Calculated properties

With r²SCAN+rVV10, we obtain for Pd on the Pt site in Fr₂PtH₂ in No. 139 (1 of 5 replaced) a substitution energy of 0.35 eV.
Calculations on Ga on the Ge site (next to 3 S) in ordered GeS₀.₂Se₀.₆Te₀.₂ in No. 160 (1 of 20 replaced) with r2SCAN meta-GGA yield a substitution energy of -0.30 eV.
Calculations on Cd on the Pd site in SrPdGe₃ in No. 107 (1 of 5 replaced) with HSE06 hybrid DFT yield a substitution energy of 1.90 eV.
With GGA-PBEsol, we obtain for O on the S site (next to 1 Cd and 3 Mo) in Chevrel phase Mo₆CdS₈ (1 of 16 replaced) a substitution energy of -0.78 eV.
With DFT-LDA, we obtain for Pb substituting for In in InGa3P3Sb in Pm (1 in 4) (remark: doubtful) a substitution energy of 1.11 eV.
With r²SCAN+D3(BJ), we obtain for Ag on the Sn site in SnTiNb₂S₈ in No. 5 (1 of 4 replaced) a substitution energy of 0.94 eV.
Calculations on Ge on the In site (site 1 of 2) in In₃GaAl₂Sb₆ in No. 3 (1 of 6 replaced) with GGA-PBEsol (remark: doubtful) yield a substitution energy of 0.79 eV.
Calculations on Ta on the Hf site in HfMn₄In in No. 216 (1 of 4 replaced) with r2SCAN meta-GGA yield a substitution energy of 0.77 eV.
Calculations on Pd on the Pt site in BaPt₄Ge₁₂ in No. 204 (1 of 8 replaced) with HSE06 hybrid DFT yield a substitution energy of 0.50 eV.
With MACE-MPA-0 (machine-learned potential), we obtain for Cd on the Zn site (next to 4 Te) in ordered Hg₀.₅Zn₀.₅S₀.₂₅Te₀.₇₅ in No. 8 (1 of 8 replaced) a substitution energy of 0.18 eV.
With GGA-PBEsol, we obtain for Ga on the Ge site in CuInGeO₄ in No. 9 (1 of 4 replaced) a substitution energy of -0.23 eV.
With mBEEF, we obtain for Mn on the Nb site in NbCoAl in No. 107 (1 of 9 replaced) (remark: doubtful: it includes the strain energy of another functional's geometry) a substitution energy of 0.67 eV.
With r²SCAN+D3(BJ)-ATM, we obtain for In on the Mg site in wolframite-type MgWO₄ (1 of 4 replaced) a substitution energy of 4.15 eV.
With mBEEF, we obtain for Hf substituting for Y (site 1 of 2) in hexagonal YGaO3 in P63cm (1 in 6) (remark: doubtful: it includes the strain energy of another functional's geometry) a substitution energy of 1.65 eV.
Calculations on S on the N site in Ta₄Al₂CN in No. 164 (1 of 4 replaced) with DFT-LDA (remark: doubtful: it includes the strain energy of another functional's geometry) yield a substitution energy of 3.10 eV.
Calculations on Pb on the Ge site (next to 5 Ni and 4 Pt) in PtNi₃Ge₂ in No. 99 (1 of 8 replaced) with r2SCAN meta-GGA yield a substitution energy of 1.78 eV.
Calculations on Sn on the Al site (next to 6 Al, 3 Mo and 3 Nb) in NbMo₃Al₂C₂ in No. 156 (1 of 8 replaced) with PET-MAD-S 1.6 (machine-learned potential) yield a substitution energy of 0.53 eV.
Calculations on Br on the Te site in 1T-HfTe₂ in No. 164 (1 of 18 replaced) with rVV10 yield a substitution energy of -0.91 eV.
With GGA-PBEsol, we obtain for Co on the Pd site in Mg₅PdZn₂ in No. 69 (1 of 8 replaced) a substitution energy of 2.40 eV.
With HSE06 hybrid DFT, we obtain for Ge on the Cu site in LaCuO₃ in No. 167 (1 of 8 replaced) (remark: doubtful: it includes the strain energy of another functional's geometry) a substitution energy of -4.86 eV.
With MS-PBEl, we obtain for As substituting for Pt in L12 TiPt3 in Pm-3m (1 in 24) a substitution energy of 2.55 eV.
With HSE06 hybrid DFT, we obtain for Ir substituting for Ge in alpha-cristobalite GeO2 in P41212 (1 in 8) (remark: doubtful: it includes the strain energy of another functional's geometry) a substitution energy of 5.49 eV.
With HSE06 hybrid DFT, we obtain for Cl on the N site (3-fold site) in BaHf₃N₄ in No. 194 (1 of 24 replaced) (remark: doubtful: it includes the strain energy of another functional's geometry) a substitution energy of 1.97 eV.
With HSE06 hybrid DFT, we obtain for P substituting for Se (site 1 of 2) in La5AlSe8 in I-4 (1 in 16) (remark: doubtful) a substitution energy of 1.38 eV.